r2SCAN+rVV10 predicts that a neutral C interstitial in Fe2Ge3 (P-4c2) (40-atom cell) (remark: doubtful) has a total magnetization of the cell of 2 μB and a largest single-site spin moment (m_max) of 1.418 μB.
PBEsol+D3 predicts that a (11-20) slab of Cd5SSe3Te (R3m, No. 160) (slab thickness = 6.5 Å) has a valence band maximum below the vacuum level of 5.5 eV.
DFT-PBEsol gives a neutral Zr vacancy in Zr2VAl3 (R-3m) (24-atom cell, from the pure elements) a defect formation enthalpy ΔH_f of 3.2 eV.
MACE-MPA-0 (machine-learned potential) gives Ga4SiO8 (C2/m) a volume of 11 A^3/atom.
DFT-PBEsol predicts that Sb substituting for Nb in Ba2LaNbO6 (C2/m) (1 in 4) has a ΔE_sub of 4.1 eV.
DFT (r2SCAN) gives In3Al2B3P8 (P222, No. 16) a crystal density of 3.800 g cm⁻³, an avg. NN distance r_NN of 2.177 angstrom, a unit-cell parameter a of 5.218 angstrom, a lattice parameter b of 5.261 angstrom, a lattice parameter c of 10.80 angstrom and a mean nearest-neighbour (NN) distance of indium for a coordination number of 4 of 2.481 angstrom.
DFT (LDA) predicts that a (110) slab of Y3PSb2 (I4/mmm, No. 139) (slab thickness = 11.9 Å) has a DOS near E_F (about ±0.2 eV) of 0.119 states/eV per atom.
MACE-MPA-0 (machine-learned potential) predicts that W_{Zr} in ZrTa2Si2 (P4/mbm, No. 127) (site fraction 1/6) has a ΔE_sub of 0.8 eV.
r2SCAN+rVV10 predicts that a (110) slab of NiSbTe (P2_13, No. 198) (slab thickness = 8.9 Å) has an electron work function of 4.6 eV.
DFT (LDA) predicts that a (11-20) slab of LaTlSeTe (R3m, No. 160) (slab thickness = 4.5 Å) (remark: doubtful: it includes the strain energy of another functional's geometry) has a surface formation energy of 0.5 J/m².
hybrid DFT (HSE06) gives Cd substituting for Zn in chalcopyrite ZnGeSb2 (I-42d) (1 in 8) a theoretical widest gap in the density of states around E_F of 0.418 eV and a theoretical highest occupied to lowest unoccupied eigenvalue gap of 0.418 eV.
hybrid DFT (HSE06) gives a (001) slab of Cr2AgS4 (C2/m, No. 12) (slab thickness = 5.3 Å) (remark: doubtful: it includes the strain energy of another functional's geometry) a surface formation energy of 1.6 J/m².
HSE12s gives a (10-10) slab of Sr2Mg6Zn3 (P-62m, No. 189) (slab thickness = 7.4 Å) a theoretical energy band gap of 0.0 eV.
hybrid DFT (HSE06) gives Na_{Zr} in L12 ZrRh3 (Pm-3m, No. 221) (site fraction 1/8) (remark: doubtful) a ΔE_sub of 5.0 eV.
WC gives a (001) slab of GaO (P4_12_12, No. 92) (slab thickness = 6.7 Å) an electron work function of 5.6 eV.
rVV10 predicts that P_{S} (site 7 of 7) in ordered WS1.75Te0.25 (Pm, No. 6) (site fraction 1/28) has a theoretical widest gap in the density of states around E_F of 0.512 eV and a theoretical highest occupied to lowest unoccupied eigenvalue gap of 0.000 eV.